Simulation summary

PET-OMAD-S (machine-learned potential) run on Al3Sc5 in P4/mmm, #123 finished: lowest optical phonon frequency at Γ (imaginary shown as negative) = 88.33 1/cm
PBEsol run on MgMnPtRh in F-43m, #216 finished: lowest optical phonon frequency at Γ (imaginary shown as negative) = 148.4 1/cm
PBEsol run on AuSiY in P-6m2, #187 (remark: doubtful: it relaxed to a cell whose proportions differ from the given one's by over 8%) finished: lowest optical phonon frequency at Γ (imaginary shown as negative) = 85.80 1/cm
MACE-MPA-0 (machine-learned potential) run on TaTi3W4 in Cmm2, #35 finished: lowest optical phonon frequency at Γ (imaginary shown as negative) = 34.75 1/cm
PBEsol run on MoNi2 in I4/mmm, #139 finished: lowest optical phonon frequency at Γ (imaginary shown as negative) = 172.2 1/cm
PBEsol run on Fe5Mn3 in R-3m, #166 (remark: not the ground state; doubtful) finished: lowest optical phonon frequency at Γ (imaginary shown as negative) = 80.59 1/cm
PET-OMat-S (machine-learned potential) run on Al3Hf3Ni2Pd in P-62m, #189 finished: lowest optical phonon frequency at Γ (imaginary shown as negative) = 89.50 1/cm
PET-OMat-S (machine-learned potential) run on Mo4Ta3 in R-3m, #166 finished: lowest optical phonon frequency at Γ (imaginary shown as negative) = 126.4 1/cm
PET-MAD-S 1.6 (machine-learned potential) run on RhRuSnY in F-43m, #216 finished: lowest optical phonon frequency at Γ (imaginary shown as negative) = 150.8 1/cm
PBEsol run on AgCu2In2Ni in P3m1, #156 finished: lowest optical phonon frequency at Γ (imaginary shown as negative) = 54.59 1/cm
SevenNet-l3i5 (machine-learned potential) run on Ni3Au2CuSn6 in P-31m finished: lowest optical phonon frequency at Γ (imaginary shown as negative) = 51.59 1/cm
PBEsol run on BaCa2Au2 in Cmc21 finished: lowest optical phonon frequency at Γ (imaginary shown as negative) = 32.42 1/cm